HSE predicts that Fe7InC2 in Fm-3m has a total magnetic moment per atom of 1.99 μB/atom.

BEEF-vdW predicts that the (0001) surface plane of D019 Co3Ti (8.2 Å slab) (remark: doubtful) has a total magnetic moment per atom of 0.72 μB/atom.